DFT results

[MACE-MPA-0+D3(BJ) (machine-learned potential)] 2-MnP4 (P-1), (010) biaxial strain, ε = +2% (remark: without LO-TO splitting): highest zone-center phonon frequency = 454 cm⁻¹
[HSE06] HfTaNb7 (Cm): density of states within about 0.4 eV of the Fermi level = 1.103 states/eV per atom, energy of mixing from Ta2Nb7 and Hf2Nb7 in the C2/m structure = 8.172 meV/atom
[HSE06] tetragonal SrLuSb (I4/mmm): elastic constant C33 = 95.01 GPa, elastic constant C44 = 24.05 GPa, Poisson's ratio (Hill average) = 0.246, longitudinal speed of sound in a polycrystal = 3.498 km/s, transverse speed of sound in a polycrystal = 2.031 km/s, elastic Debye temperature = 210.7 K
[LDA] rhombohedral Co2Ag3 (R-3m): computed band gap = 0.00 eV